DFT results

| Formula | Space group | System | Functional | Remark | Result |
|---|---|---|---|---|---|
| polar orthorhombic (Pca21) Hf0.25Zr0.75O2 with uncompensated vacancies on 4.69% of the O sites | - | stress-free, one quasi-random Zr24Hf8O61 cell, uniform polarization reversal with oxygen crossing the cation planes, through Pbcm | r²SCAN | not checked against measurements | switching barrier 126.6 meV per formula unit; energy of the reversed state relative to the start, with the dopants left in place 3.3 meV per formula unit; spontaneous polarization (half the charge switched along c) 65.5 μC/cm² |
| electron-impact ion-pair formation from gas-phase SbOCl2 giving SbCl2⁺ and O⁻ | - | - | ωB97M-V//ωB97X-D3(BJ) | not checked against measurements | thermochemical threshold energy at 0 K 9.80 eV |
| carborundum (SiC) | F-43m, no. 216 | As_Si at the (111) extrinsic stacking fault, defect charge of +1 | PBEsol on r2SCAN geometries | not checked against measurements | segregation energy (on the site nearest the fault plane, negative if bound, from the side of the polar fault on which the guest's energy is lower) 0.166 eV; segregation energy (on the lowest site near the fault, negative if bound, from the side of the polar fault on which the guest's energy is lower) 0.036 eV |
| adsorbate-free Ge(100) with buckled Ge-Ge dimers in a p(2×2) arrangement | - | N atom (in H8NSi3; bonded to 3 Si) of reacted trisilylamine (split into H8NSi3 (on Ge) and H (on Ge)), surface concentration Γ = 0.78 nm⁻² | r2SCAN ΔSCF on r2SCAN+rVV10 geometries | not checked against measurements; other products may be lower | core-level N 1s binding-energy shift (relative to N bonded to 3 Si in gaseous SiH3(NSi2H6)) -0.87 eV; initial-state part of the N 1s shift (relative to N bonded to 3 Si in gaseous SiH3(NSi2H6)) 1.00 eV; final-state (screening) part of the N 1s shift (relative to N bonded to 3 Si in gaseous SiH3(NSi2H6)) -1.87 eV |
| amorphous In-Ga-Zn oxide (In:Ga:Zn = 10:1:1) | - | O atom (bonded to 3 In and 1 Zn at 2.10 to 2.20 Å), defect-free, quenched sample 1 | LAK on r2SCAN geometries | such values missed their lab check; a learned potential made the glass | quadrupole coupling C_Q of ¹⁷O -1.77 MHz |
| BH adsorbed on Mo(110) precovered with 8.9 Cl per nm² | - | 1.12 nm² cell | rev-vdW-DF2 | this method missed its lab check on clean surfaces | formation energy (against BH3(g) and H2(g)) -1.04 eV; change in adsorption energy from the clean surface (positive if weaker) 0.62 eV |
| β-trisilicon tetranitride | - | point defect Al_{Si}, charge 0, spin 1/2, about Cs symmetry, nucleus: Si with 4 N at 1.72 to 1.77 Å, 1.77 Å from the atom with the most spin, mean of 2 alike | DD-PBE0 on HSE06 geometries | - | net spin on the atom (in its Voronoi cell) 0.001 electrons |
| •N≡Ga3 center near the interface of Al2O3 on GaN(0001) | - | 1.1 Å into the GaN from interface 2, the N face, (000-1), of GaN against Al2O3, total charge 0, reaction: N-H + H′2 → N-H′ + HH′ | r2SCAN+rVV10 | one path at one site in one model; not checked against measurements | energy of the initial state relative to the neutral passivated site alone and H2 in the gas 1.28 eV; energy of the transition state relative to the neutral passivated site alone and H2 in the gas 3.12 eV; energy of the final state relative to the neutral passivated site alone and H2 in the gas 1.28 eV |
| diamond cubic Si | Fd-3m | In on Si's site next to interstitial Fe, charge +1, spin 2, about Cs symmetry, nucleus: Si with 4 Si at 2.34 to 2.40 Å and 1 Fe at 2.84 Å, 2.84 Å from the atom with the most spin, mean of 2 alike | DD-PBE0 on HSE06 geometries | - | net spin on the atom (in its Voronoi cell) 0.001 electrons |
| amorphous SiO2 with 4.1 OH per nm² | - | Si atom (in C2H6ClSi; bonded to 2 C and Cl, and to O of the surface) of the adsorbed product of the step O-H* + SiMe3Cl → O-SiMe2Cl* + CH4, coverage 0.69 per nm² | r2SCAN+rVV10 | one small patch, and a learned potential made the glass; the surface is metastable, as it has a lower form; the product may have lower forms | bond length Si-C 1.84 Å; bond length Si-Cl 2.10 Å; bond length Si-O (to the surface) 1.63 Å; height above the adsorbate-free surface's top heavy atom 0.5 Å |
| third transition state in the aqueous cleavage of the Ge-H bond of Ge(SiH3)F2-H (a cluster model of SiGe) by OH⁻ | - | 3 further explicit waters, etchant at 1 mol/L, associative path; at this point: H transfer | B3LYP-D4/C-PCM | - | Ge-H distance (bond to the leaving group) 3.446 Å; magnitude of the imaginary frequency 751 cm-1 |
| amorphous InGaZnO4 of low density (5.24 g/cm³) | - | In atom (neighbours O at 2.12, 2.13, 2.14, 2.17 and 2.20 Å; nearest metal In at 3.23 Å; 3.73 Å from the defect) at an O vacancy (charge +1; the missing O was bonded to 2 Ga and 1 Zn; nearest metals Ga at 1.8 Å, Zn at 2.1 Å, Ga at 2.5 Å, In at 3.4 Å and In at 3.7 Å) | HSE06 on r2SCAN geometries | a learned potential made the glass; this form is never the stable one in HSE06 | net s spin on the atom (in its PAW sphere) 0.002 electrons; net p spin on the atom (in its PAW sphere) 0.000 electrons; net d spin on the atom (in its PAW sphere) 0.000 electrons |
| a single W adatom on Ru(0001) with In in a quarter of its top layer | - | - | RPBE | the same calculation in r2SCAN+rVV10 missed its lab check on metal adatoms; the added element's arrangement is assumed | adsorption energy from the free atom (negative if bound) -6.138 eV |
| gas-phase reaction SiBr(NMe2)3 → Si(NMe2)3 + Br | - | - | CCSD(T)//PBE0-D3(BJ) | - | bond dissociation enthalpy at 298 K 425.6 kJ/mol |
| HfO2 in space group Pca2₁ (No. 29) | - | epitaxially strained to the (111) plane of the polar phase at +2% biaxial strain, in its own lowest-energy orientation | HSE06 on r2SCAN+rVV10 geometries | not checked against measurements | highest filled level relative to the polar Pca21 film's (aligned at the anions) 0.00 eV; lowest empty level relative to the polar Pca21 film's (aligned at the anions) 0.00 eV |
| SiO2 on Si0.75Ge0.25(001) with the in-plane lattice parameter of the Si0.75Ge0.25 fixed to that of Si | - | Si dangling bond (backed by two Si and one Ge, a centre of the Pb family) near the interface, 0.9 Å into the Si0.75Ge0.25 from interface 1, total charge 0, reaction: Si-H + HF → Si-F + H2 | HISS | one path at one site in one model; not checked against measurements | energy of the initial state relative to the neutral passivated site alone and HF in the gas -0.20 eV; energy of the transition state relative to the neutral passivated site alone and HF in the gas 1.55 eV; reaction energy from separated reactants to separated products -0.81 eV |